At the r2SCAN+U level, the chromium titanium oxide CrTiO₄ in I4₁md, #109 shows an E_f of -2.6 eV atom⁻¹. At the r2SCAN+rVV10 level, NiTi2Te5 in C2/m shows a net magnetic moment μ of 0.0 Bohr magnetons per atom. At the r2SCAN, by a search for non-collinear orders level, the sodium iron zirconium oxide NaFe₃Zr₂O₉ in P-3c1, #165 shows a net magnetic moment (non-collinear calculation) of 0.00 μB per formula unit. At the r2SCAN level, Ti5TaB9 in Cmcm shows a cell volume per atom of 9 Å^3/atom. According to r2SCAN, the calcium magnesium zinc phosphide CaMg₅Zn₃P₆ in P31m, #157 has a calculated density of 3.18 g/cm3, an energy relative to competing phases of 28 meV/atom and an energy of cohesion of 3.11 eV atom⁻¹. According to r2SCAN, the barium lanthanum niobium arsenide Ba₂La₂NbAs₅ in Pmc2₁, #26 has a net magnetic moment μ of 0.0 Bohr magnetons per atom. According to HSE06, YSe₂S in Cmcm, #63 has a theoretical band gap E_g of 0.0 eV. At the r2SCAN+U level, the cobalt gallium fluoride Co₂GaF₇ in C222₁, #20 shows a cell volume per atom of 11 Å^3/atom.